First-principles data

In experiments on GeS2 (amorphous), the bulk modulus is 13.5 GPa. Calculations on GeS2 (space group R-3m, #166) with r2SCAN+rVV10 yield a bulk modulus B of 41 GPa.
Calculations on Ba3Co2O9 (space group R-3c) with DFT (r2SCAN) yield a bulk modulus B of 79 GPa.
Calculations on rutile-type PdF2 with DFT (r2SCAN) yield a bulk modulus B of 100 GPa.
Calculations on Mg2ZnSe2S (space group Cmc2_1, #36) with DFT (r2SCAN) yield a bulk modulus B of 58 GPa.
Calculations on CaMg3O4 (space group Imm2) with DFT (r2SCAN) yield a bulk modulus B of 120 GPa.
Calculations on La2NiSb (space group Pnma, #62) with DFT (r2SCAN) yield a bulk modulus B of 55 GPa.
In the lab, BaCl2 (Pnma) shows a bulk modulus of 47.2 GPa. Calculations on cubic BaCl2 (space group Fm-3m) with r2SCAN+rVV10 yield a bulk modulus B of 34 GPa.
Calculations on Bi4TeS2 (space group R-3m) with r2SCAN+rVV10 yield a bulk modulus B of 39 GPa.